{"compound": "scission of surface-bound CH3C(C)C(CC)CHCHCC into surface-bound CCCHCHCCC and CH3CC on Ru(0001)", "method": "RPBE//rev-vdW-DF2", "Ea from the adsorbed reactant [eV]": 0.87}
{"compound": "IrAl", "space_group": "Pm-3m", "system": "P trapped at a vacancy of Al, P next to 8 Ir and 6 Al, including the vacancy's formation, P taken from PH3 with release of H2, removed Al referred to the pure element", "method": "PBEsol on rescaled r²SCAN geometries", "remark": "not checked against measurements; the real crystal is probably full of vacancies, unlike this ideal one", "solution energy E_sol excluding zero-point energy [eV]": 3.08, "dissolution energy with r2SCAN zero-point correction [eV]": 2.88}
{"compound": "hexagonal NbSi2", "space_group": "P6_422, hexagonal", "system": "(10-10) surface, outer planes as cut: Si/Si2/Nb/Si2 at depths of 0.0/0.7/1.3/2.0 Å", "method": "RPBE//rev-vdW-DF2", "remark": "not checked against measurements", "specific surface energy (at mid-range chemical potentials) [J/m²]": 2.04}
{"compound": "α-quartz SiO2", "space_group": "P3_221, trigonal", "system": "(H_i–F_i) defect complex, charge 0, atom: F with 1 Si at 1.62 Å, part of the defect", "method": "PBEsol ΔSCF on r²SCAN geometries", "remark": "such values missed their lab check, which had only other elements", "F 1s binding energy minus that of fluorine substituting for oxygen in charge state +1 [eV]": -4.61}
{"compound": "rhodium interstitial in hydrogenated SiCN glass, 39 at.% hydrogen", "system": "charge 0, mean over cells' lowest sites", "method": "DFT-r2SCAN", "remark": "this method missed its lab check; the glass is a bond-switching model", "distance between Rh and the closest atom [Å]": 1.76}
{"compound": "an isolated pair of neutral Se atoms", "system": "lowest electronic state found, classical scattering by the repulsive part of the potential, by centre-of-mass energy", "method": "scalar-relativistic LDA", "remark": "not checked against measurements", "diffusion cross-section Q⁽¹⁾ at E = 100 eV [Å²]": 4.13, "diffusion cross-section Q⁽¹⁾ at E = 300 eV [Å²]": 2.55, "diffusion cross-section Q⁽¹⁾ at E = 1000 eV [Å²]": 1.41, "diffusion cross-section Q⁽¹⁾ at E = 3000 eV [Å²]": 0.735}
{"compound": "Ge(100)-(2×1), with one H on each dimer atom", "system": "reaction Ge-H* + ZnEt2 → Ge-ZnEt* + C2H6 (ligand exchange on a hydrogen-ended surface), 1.28 nm² cell", "method": "rev-vdW-DF2//r²SCAN+rVV10", "remark": "not checked against measurements", "surface reaction barrier from the adsorbed reactant, E_act [eV]": 1.05, "saddle-point energy relative to the separated reactants [eV]": 0.60, "Eb,rev referenced to the adsorbed products [eV]": 2.05, "energetic span of the reaction path, desorption included (largest rise from any state to a later one) [eV]": 1.05}
{"compound": "zeta-Nb2O5", "system": "P_O, on the 4e site with 2 Nb neighbours at a mean 1.93 Å", "method": "DFT-r2SCAN", "QTAIM charge of the P atom with the defect in the +7 charge state [e]": 3.91, "QTAIM charge of the P atom with the defect in the +5 charge state [e]": 2.41, "QTAIM charge of the P atom with the defect in the -1 charge state [e]": -0.81}
{"compound": "Σ65 (970)[001] symmetric tilt grain boundary in bcc Ta", "method": "DFT-r2SCAN", "minimum Ta–Ta separation [Å]": 2.62}
{"compound": "amorphous phase of InGaZnO4 (3 K/ps quench)", "system": "O atom (bonded to 2 In and 2 Ga; to 2 In and 1 Ga without the defect; 3.45 Å from the defect) at an O vacancy (charge +2; the missing O was bonded to 2 Ga and 1 Zn; nearest metals Ga at 1.9 Å, Ga at 2.0 Å, Zn at 2.7 Å, Zn at 2.8 Å and Zn at 3.2 Å)", "method": "DFT-r2SCAN", "remark": "such values missed their lab check; a learned potential made the glass", "oxygen-17 quadrupolar coupling C_Q [MHz]": -2.32, "asymmetry ηQ of the quadrupole coupling tensor": 0.70}
{"compound": "atomic H adsorbed on hydroxylated monoclinic HfO2(001), with 7.6 bridging OH per nm²", "system": "coverage 0.95 per nm²", "method": "r²SCAN+rVV10", "remark": "not checked against measurements", "adsorption energy, negative when adsorption is favourable [eV]": -0.52, "binding energy relative to ½ H2 (negative = more stable than ½ H2) [eV]": 1.81}
{"compound": "fluorinated rutile SnO2(110), with 4.7 terminal F and 4.7 bridging F per nm²", "system": "etch step *SnF + *O + HF(g) + HF(g) → *SnF-F + *O-H + HF(g) (HF splitting its H-F bond over SnF and O, with a second HF as the proton's relay), 1.29 nm² cell", "method": "r²SCAN+rVV10", "remark": "sensitive to the slab's thickness; the saddle covers only a later part of the step", "ZPE correction to Ea (adsorbed state → TS) [eV]": -0.08, "change in zero-point energy from the separated reactants to the transition state [eV]": 0.09}
{"compound": "elementary step CH3C(C)NCCH* → CH3C(C)NC* + CH* on CoSi(100) with mixed Co/Si termination", "method": "r²SCAN+rVV10//rev-vdW-DF2", "remark": "the same calculation in rev-vdW-DF2 missed its lab check; the slab's lower magnetic state isn't used", "Ea from the adsorbed reactant [eV]": 1.30}
{"compound": "O vacancy in the near-interface region of a SiO2/Si3N4 heterostructure", "system": "4.1 Å into the amorphous SiO2 from interface 2, at a site bonded to 2 Si", "method": "HISS", "remark": "one site in one model; not converged with the cell's size; the same calculation in HSE06 missed its lab check", "defect effective U parameter centered on charge state +1 [eV]": 0.81, "defect effective U parameter centered on charge state 0 [eV]": -0.43}
{"compound": "Al_Ga-H complex near the a-Al2O3/a-InGa3Zn2O8 interface", "system": "0.3 Å into the amorphous InGa3Zn2O8 from interface 1", "method": "DFT-r2SCAN", "remark": "one site in one model; not checked against measurements", "E_bind (> 0 if bound) relative to interstitial H 5.5 Å into amorphous InGa3Zn2O8, EF at VBM (a-InGa3Zn2O8) [eV]": -0.08, "energy to release H to an interstitial site 5.5 Å into amorphous InGa3Zn2O8, Fermi level at mid-gap of amorphous InGa3Zn2O8 [eV]": -0.08, "Eb (positive if bound) vs. interstitial H 5.5 Å into amorphous InGa3Zn2O8, EF at the conduction band minimum of amorphous InGa3Zn2O8 [eV]": -0.08}
{"compound": "product adduct in the gas-phase ligand-exchange reaction of MoCl5 with Al(CH3)3 to give Mo(CH3)Cl4 and Al(CH3)2Cl", "system": "doublet", "method": "ωB97M-V//ωB97X-D3(BJ)", "remark": "not checked against measurements", "enthalpy change from the free reactants at 298 K [kJ mol⁻¹]": -173.6}